Q: What does r²SCAN+rVV10 give for InRb5I6 [C2/m]?
A: The average partial charge on rubidium by Bader partitioning is 0.82 e, the average partial charge on indium by Bader partitioning is 0.65 e and the average partial charge on iodine by Bader partitioning is -0.79 e.

Task: estimate the r2SCAN result for NbCo9Al2 [P4/mmm].
Answer: average partial charge on niobium by Bader partitioning 1.13 e, average partial charge on cobalt by Bader partitioning -0.54 e and average partial charge on aluminum by Bader partitioning 1.88 e

Task: estimate the r2SCAN result for Cu4Ba3Si4 [C2/m].
Answer: average partial charge on barium by Bader partitioning 1.22 e, average partial charge on copper by Bader partitioning -0.32 e and average partial charge on silicon by Bader partitioning -0.60 e

Q: What does r²SCAN+rVV10 give for Ba2SrNpS6 [P21/c]?
A: The average partial charge on barium by Bader partitioning is 1.52 e, the average partial charge on strontium by Bader partitioning is 1.51 e, the average partial charge on neptunium by Bader partitioning is 2.04 e and the average partial charge on sulfur by Bader partitioning is -1.10 e.

Task: estimate the r2SCAN result for AgPd3K2 [R-3m].
Answer: average partial charge on potassium by Bader partitioning 0.72 e, average partial charge on palladium by Bader partitioning -0.43 e and average partial charge on silver by Bader partitioning -0.14 e

Q: What does r2SCAN give for ZnBeGe2As4 [I-4]?
A: The average partial charge on beryllium by Bader partitioning is 1.57 e, the average partial charge on zinc by Bader partitioning is 0.56 e, the average partial charge on germanium by Bader partitioning is 0.52 e and the average partial charge on arsenic by Bader partitioning is -0.79 e.

Q: What does r²SCAN+rVV10 give for InNaBr2 [Fd-3m]?
A: The average partial charge on sodium by Bader partitioning is 0.88 e, the average partial charge on indium by Bader partitioning is 0.71 e and the average partial charge on bromine by Bader partitioning is -0.80 e.

Q: What does r2SCAN give for SnCu8 [I4/mmm]?
A: The average partial charge on copper by Bader partitioning is -0.04 e and the average partial charge on tin by Bader partitioning is 0.30 e.

Q: What does r2SCAN give for Ga2AuCs [Cmcm]?
A: The average partial charge on cesium by Bader partitioning is 0.69 e, the average partial charge on gold by Bader partitioning is -1.04 e and the average partial charge on gallium by Bader partitioning is 0.17 e.

Task: estimate the r2SCAN result for Pt6La2P [C2/m].
Answer: average partial charge on lanthanum by Bader partitioning 1.66 e, average partial charge on platinum by Bader partitioning -0.56 e and average partial charge on phosphorus by Bader partitioning 0.04 e

Task: estimate the r2SCAN result for Pt5Pd5Mn2 [C2/m].
Answer: average partial charge on manganese by Bader partitioning 1.07 e, average partial charge on palladium by Bader partitioning -0.04 e and average partial charge on platinum by Bader partitioning -0.38 e

Task: estimate the r2SCAN result for In5AgMg6 [Cmmm].
Answer: average partial charge on magnesium by Bader partitioning 1.45 e, average partial charge on silver by Bader partitioning -1.48 e and average partial charge on indium by Bader partitioning -1.44 e

Q: What does r2SCAN give for Au8Mg [I4/mmm]?
A: The average partial charge on magnesium by Bader partitioning is 1.66 e and the average partial charge on gold by Bader partitioning is -0.21 e.

Task: estimate the r2SCAN result for GaIn2F8 [C2/m].
Answer: average partial charge on indium by Bader partitioning 2.00 e, average partial charge on gallium by Bader partitioning 2.19 e and average partial charge on fluorine by Bader partitioning -0.77 e

Q: What does r2SCAN give for KH3Se2O8 [P21/c]?
A: The average partial charge on potassium by Bader partitioning is 0.91 e, the average partial charge on hydrogen by Bader partitioning is 0.66 e, the average partial charge on selenium by Bader partitioning is 2.95 e and the average partial charge on oxygen by Bader partitioning is -1.10 e.

Task: estimate the r2SCAN result for BaIr3Zn2 [P6/mmm].
Answer: average partial charge on barium by Bader partitioning 1.28 e, average partial charge on iridium by Bader partitioning -0.69 e and average partial charge on zinc by Bader partitioning 0.40 e